AlSiTe in R3̄m by rev-vdW-DF2 → formation energy per atom -0.25 eV per atom
AgAlS2 in Pna21 by HSE → formation energy per atom -0.91 eV per atom
PtAu₅ in Cmmm by GGA-PBEsol → formation energy per atom 0.02 eV per atom
AgIn₂SbS₂ in I4̄m2 by r²SCAN → formation energy per atom -0.39 eV per atom
BaAuH₃ in R3m by DFT-LDA → formation energy per atom -0.46 eV per atom
Ba₂SrY in Cmmm by rSCAN (remark: doubtful: it includes the strain energy of another functional's geometry) → formation energy per atom 0.18 eV per atom
Rb3KPo2 in P-4m2 by r²SCAN → formation energy per atom -1.09 eV per atom
Au₃Cu in P6₃/mmc by r2SCAN+rVV10 → formation energy per atom -0.01 eV per atom [experiment: Au3Cu (phase not stated): formation enthalpy -16.1 kJ/mol (298 K)]
Na₂Li₂ZrO₄ in C2/m by DFT-LDA → formation energy per atom -2.67 eV per atom
SrZrAsPO8 in Cm by optB88-vdW (remark: doubtful: it includes the strain energy of another functional's geometry) → formation energy per atom -2.71 eV per atom
HfZrMn₂Fe₂P₄ in C222 by MACE-MPA-0 (machine-learned potential) → formation energy per atom -0.88 eV per atom
B₅AlN₄As₂ in P3m1 by GGA-PBEsol → formation energy per atom -0.29 eV per atom
Ba₃Mg₂Cu₂As₄ in P3̄m1 by r²SCAN → formation energy per atom -1.02 eV per atom
Cs₂KRhCl₆ in Fm3̄m by GGA-PBEsol → formation energy per atom -1.53 eV per atom
Ge3Sn3S2Se4 in P-3m1 by r²SCAN → formation energy per atom -0.25 eV per atom
InAlPAs in Cc by r²SCAN → formation energy per atom -0.53 eV per atom
BaGeTe₂ in R3̄m by GGA-PBEsol → formation energy per atom -0.82 eV per atom
K₄Rb₂Au₄BrCl in I4̄m2 by r²SCAN → formation energy per atom -0.90 eV per atom
NiWF6 in R-3 by r2SCAN+rVV10 → formation energy per atom -2.49 eV per atom
Sc₃Cu₄Si₂ in P6̄2m by r2SCAN+SOC → formation energy per atom -0.56 eV per atom
MgBiS2I in C2/m by PET-OMat-S (machine-learned potential) → formation energy per atom -0.81 eV per atom
PdAg₃ in Pm3̄m by RPA@r2SCAN → formation energy per atom -0.07 eV per atom
CaRhN in P4₂/mmc by HSE → formation energy per atom -0.62 eV per atom
Hf₃Al₄B₂ in R32 by GGA-PBEsol → formation energy per atom -0.23 eV per atom